orthorhombic As2 Pt3 [Ibam, #72]; r2SCAN meta-GGA; mean Bader effective charge QB of Pt -0.28 e; mean Bader effective charge QB of As 0.42 e
triclinic O2 Si1 [P1, #1]; r2SCAN meta-GGA; mean Bader effective charge QB of Si 3.37 e; mean Bader effective charge QB of O -1.68 e
monoclinic La1 Na2 Np1 S4 [P2/m, #10]; r2SCAN meta-GGA; mean Bader effective charge QB of Na 0.87 e; mean Bader effective charge QB of La 1.90 e; mean Bader effective charge QB of Np 1.89 e; mean Bader effective charge QB of S -1.38 e
monoclinic Pd2 Pt3 Zn2 [C2/m, #12]; r2SCAN meta-GGA; mean Bader effective charge QB of Pd -0.15 e; mean Bader effective charge QB of Pt -0.30 e; mean Bader effective charge QB of Zn 0.60 e